Formula & Space group & Functional & Result \\
\hline
orthorhombic Ba(XeF2)5(AsF6)2 & No. 69 & r2SCAN meta-GGA & effective mass of holes in the b direction 2.4 m_0; hole effective mass along [100] 2.5 m_0 \\
Zr2MoIn & P4/mmm & r2SCAN meta-GGA & calculated VBM–CBM gap 0.00 eV \\